Simulation summary

Formula, System, Functional, Remark, Result
gas-phase oxidative addition Ru(PhEt) + CH3OH → RuH(CH3O)(PhEt), PhEt: ethylbenzene, r2SCAN-D4//ωB97X-D3(BJ) (ωB97X-V for some structures), the same calculation in ωB97M-V missed its lab check on transition metals' reaction enthalpies, ΔH_r(T = 298 K) -194.3 kJ mol⁻¹
gas-phase reaction cyclo[C(CH2CH3)(SiH3)CHCHCHCH] → cyclo[C(SiH3)CHCHCHCH] + C2H5, -, ωB97M(2)//PBE0-D3(BJ), -, ΔH_r(T = 298 K) 305.5 kJ mol⁻¹
gas-phase reaction Sn(OiPr)4 + NH3 → Sn(NH2)(OiPr)3 + iPrOH, -, r2SCAN-D4//PBE0-D3(BJ), not checked against measurements, 298 K reaction enthalpy 35.7 kJ mol⁻¹
gas-phase reaction cyclo[CH(CH3)CH2CH2CH2CH2CH2] → cyclo[CH(CH3)CH2CH2CH2CHCH] + H2, -, r2SCAN+rVV10//PBE0-D3(BJ), not checked against measurements, ΔH_r(T = 298 K) 125.5 kJ mol⁻¹
abstraction MoOCl4(g) + CH3(g) → MoOCl3(g) + CH3Cl(g), -, PW6B95-D3(BJ)//ωB97X-D3(BJ), the same calculation in ωB97M-V missed its lab check on transition metals' reaction enthalpies, ΔH_r(T = 298 K) -155.2 kJ mol⁻¹
gas-phase reaction Zr(MeCp)2Me(OMe) + HF → Zr(MeCp)2F(OMe) + CH4, -, ωB97M(2)//PBE0-D3(BJ), not checked against measurements, 298 K reaction enthalpy -208.3 kJ mol⁻¹
the gas-phase reaction Al(CH3O)Cl2 → AlCl2 + CH3O, -, ωB97M(2)//PBE0-D3(BJ), not checked against measurements, ΔH_r(T = 298 K) 469.2 kJ mol⁻¹
the gas-phase ligand exchange HfF4 + BH3 → HfHF3 + BH2F, -, CCSD(T)//ωB97X-D3(BJ), not checked against measurements, ΔH_r(T = 298 K) 68.5 kJ mol⁻¹
gas-phase reaction AlBr2I → AlBr2 + I, -, PBE0-D3(BJ), not checked against measurements, ΔH_r(T = 298 K) 319.0 kJ mol⁻¹; reaction entropy at 298 K and 1 bar 131 J/(mol K)
gas-phase reaction BMe2(NHiPr) → BMe2(NH2) + propene, -, ωB97M(2)//PBE0-D3(BJ), not checked against measurements, 298 K reaction enthalpy 72.2 kJ mol⁻¹
the gas-phase reaction HfI4 + cyclo[CH2SiH2CH2SiH2] → Hf(CH2SiH2CH2SiH2I)I3, second reactant: a molecular model of a carbosilane ring of two Si; surface modeled: a low-k organosilicate, PBE0-D3(BJ)//ωB97X-D3(BJ), "not checked against measurements; the new group bends back onto the metal, which a surface may not allow; the bond is only partly broken in the product", ΔH_r(T = 298 K) -20.3 kJ mol⁻¹
gas-phase reaction Te(OiPr)2 → TeH(OiPr) + Me2CO, -, PBE0-D3(BJ), not checked against measurements, 298 K reaction enthalpy 37.4 kJ mol⁻¹; reaction entropy at 298 K and 1 bar 198 J/(mol K)
"TaBr5 + Si2H6 → Ta(SiH3)Br4 + SiH3Br (silylation, gas phase)", -, PBE0-D3(BJ)//ωB97X-D3(BJ), not checked against measurements, ΔH_r(T = 298 K) 30.2 kJ mol⁻¹
the gas-phase reaction SiMe4 + HF → SiMe3F + CH4, -, ωB97M-V//PBE0-D3(BJ), -, 298 K reaction enthalpy -152.7 kJ mol⁻¹; ΔG_rxn at 298 K and 1 bar -155 kJ mol⁻¹; ΔG_rxn at 500 K and 1 bar -156 kJ mol⁻¹; ΔG_rxn at 700 K and 1 bar -156 kJ mol⁻¹
the gas-phase silylation Pt(CH3)3Cp + Si2H6 → Pt(SiH3)(CH3)2Cp + SiH3CH3, -, PBE0-D3(BJ)//ωB97X-D3(BJ), not checked against measurements, ΔH_r(T = 298 K) -115.4 kJ mol⁻¹
the gas-phase oxidative addition CoCp(CO) + HCl → CoHCpCl(CO), -, ωB97M-V//ωB97X-D3(BJ), "this method missed its lab check on transition metals' reaction enthalpies; a species has a lower, rearranged form", "ΔH_r(T = 298 K) -49.0 kJ mol⁻¹; ΔG_rxn (100 °C, 1 bar) 10.8 kJ mol⁻¹; ΔG_rxn (200 °C, 1 bar) 27.0 kJ mol⁻¹; ΔG_rxn (300 °C, 1 bar) 43.1 kJ mol⁻¹; ΔG_rxn (400 °C, 1 bar) 59.2 kJ mol⁻¹"
gas-phase reaction SH2 → S + H2, -, r2SCAN-D4//PBE0-D3(BJ), not checked against measurements, 298 K reaction enthalpy 303.3 kJ mol⁻¹
gas-phase oxidative addition CuCp + H2 → CuH2Cp, -, r2SCAN-D4//ωB97X-D3(BJ), "the same calculation in ωB97M-V missed its lab check on transition metals' reaction enthalpies; a species has a lower, rearranged form; a species is a high-lying triplet, not what would really form", ΔH_r(T = 298 K) 130.8 kJ mol⁻¹
gas-phase reaction SnCl3(NMe2) → SnHCl3 + MeN=CH2, -, r2SCAN-D4//PBE0-D3(BJ), not checked against measurements, 298 K reaction enthalpy 102.4 kJ mol⁻¹
homogeneous gas reaction InF3 + SiH2 → In(SiH2F)F2 (bond insertion), -, CCSD(T)//ωB97X-D3(BJ), -, ΔH_r(T = 298 K) -352.5 kJ mol⁻¹
"RhCl(PF3) + N2H4 → Rh(NH2)2Cl(PF3) (gas phase, oxidative addition)", -, r2SCAN-D4//ωB97X-D3(BJ), the same calculation in ωB97M-V missed its lab check on transition metals' reaction enthalpies; the path may end in a higher isomer of the product, ΔH_r(T = 298 K) -244.5 kJ mol⁻¹
homogeneous gas reaction MoO2I2 + SiH2 → MoO2(SiH2I)I (bond insertion), -, CCSD(T)//ωB97X-D3(BJ), "the same calculation in ωB97M-V missed its lab check on transition metals' reaction enthalpies; a species has a lower, rearranged form; the bond is only partly broken in the product", ΔH_r(T = 298 K) -189.9 kJ mol⁻¹
the gas-phase reaction Al(N(CH3)2)2Cp → Al(N(CH3)2)(CH3N)Cp + CH3, -, ωB97M-V//PBE0-D3(BJ), not checked against measurements, ΔH_r(T = 298 K) 347.4 kJ mol⁻¹
gas-phase reaction Zn(OMe)2 → ZnH(OMe) + HCHO, -, r2SCAN-D4//PBE0-D3(BJ), not checked against measurements, 298 K reaction enthalpy 104.6 kJ mol⁻¹
gas-phase oxidative addition MoCp2 + H2 → MoH2Cp2, -, r2SCAN-D4//ωB97X-D3(BJ), the same calculation in ωB97M-V missed its lab check on transition metals' reaction enthalpies, ΔH_r(T = 298 K) -119.7 kJ mol⁻¹
gas-phase reaction SiCl3OH → SiCl2O + HCl, -, CCSD(T)//PBE0-D3(BJ), not checked against measurements, ΔH_r(T = 298 K) 278.7 kJ mol⁻¹
gas-phase reaction Ta(NtBu)(OtBu)3 → Ta(NtBu)(OH)(OtBu)2 + Me2C=CH2, -, ωB97M(2)//PBE0-D3(BJ), not checked against measurements, 298 K reaction enthalpy 82.6 kJ mol⁻¹
the gas-phase oxidative addition CoCp(CO) + H2 → CoH2Cp(CO), -, ωB97M-V//ωB97X-D3(BJ), this method missed its lab check on transition metals' reaction enthalpies, "ΔH_r(T = 298 K) -18.3 kJ mol⁻¹; ΔG_rxn (100 °C, 1 bar) 33.4 kJ mol⁻¹; ΔG_rxn (200 °C, 1 bar) 47.6 kJ mol⁻¹; ΔG_rxn (300 °C, 1 bar) 62.0 kJ mol⁻¹; ΔG_rxn (400 °C, 1 bar) 76.4 kJ mol⁻¹"
gas-phase oxygen atom transfer (OAT) reaction of VOCl3 with CO forming VCl3 and CO2, -, PW6B95-D3(BJ)//ωB97X-D3(BJ), the same calculation in ωB97M-V missed its lab check on transition metals' reaction enthalpies, ΔH_r(T = 298 K) -58.9 kJ mol⁻¹
gas-phase reaction Ru(C2H5)Cp(CO) + SiH3NHSiH3 → RuH(N(SiH3)2)(C2H5)Cp(CO), second reactant: a molecular model of an imide bridge; surface modeled: silicon nitride, ωB97M-V//ωB97X-D3(BJ), "not checked against measurements; a species has a lower, rearranged form", "ΔH_r(T = 298 K) 42.6 kJ mol⁻¹; ΔG_rxn (100 °C, 1 bar) 119.3 kJ mol⁻¹; ΔG_rxn (200 °C, 1 bar) 139.5 kJ mol⁻¹; ΔG_rxn (300 °C, 1 bar) 159.5 kJ mol⁻¹; ΔG_rxn (400 °C, 1 bar) 179.2 kJ mol⁻¹"
gas-phase reaction SiF2(CH3)2 → C2H6 + SiF2, -, RPBE//PBE0-D3(BJ), not checked against measurements, ΔH_r(T = 298 K) 174.3 kJ mol⁻¹
gas-phase abstraction Ru(Me-amd)2(CO)2 + H → Ru(CH3NC(CH2)NCH3)(Me-amd)(CO)2 + H2, "Me-amd: N,N'-dimethylacetamidinate", PW6B95-D3(BJ)//ωB97X-D3(BJ), the same calculation in ωB97M-V missed its lab check on transition metals' reaction enthalpies, ΔH_r(T = 298 K) -39.3 kJ mol⁻¹